Simulation summary

HSE06@PBE predicts that Sr$_3$GaN$_3$ (P6$_3$/m, No. 176) has a calculated band gap of 1.5 eV.
HSE06@PBE predicts that the (11-20) surface of Cd2SSe (P3m1) (6.3 Å film) has a calculated band gap of 2.7 eV.
DFT-PBE gives BN (F-43m) a calculated band gap of 4.5 eV. In the lab, BN (F-43m) shows a band gap of 6.4 eV (cubic).
DFT-PBEsol gives α-Bi$_2$Pd (C2/m, No. 12) a calculated band gap of 0.0 eV. In the lab, it shows a band gap of 0 eV (α, a metal, no gap).
DFT-PBEsol predicts that rock-salt SrO (Fm$\bar{3}$m, No. 225) has a calculated band gap of 3.2 eV. Experiment gives SrO (Fm-3m) a band gap of 5.7 eV.
HSE06@PBE predicts that a (0 1 0)-oriented surface of GeSiO$_4$ (P2$_1$2$_1$2, No. 18) (film thickness 9.4 Å) has a calculated band gap of 5.0 eV.
DFT-r2SCAN predicts that a (0 0 1)-oriented surface of HfTiSi$_4$ (C2/m, No. 12) (film thickness 12.8 Å) has a calculated band gap of 0.0 eV.
DFT (LDA) predicts that a (1 0 0)-oriented surface of Zr$_4$AgCu (C2/m, No. 12) (film thickness 17.1 Å) has a calculated band gap of 0.0 eV.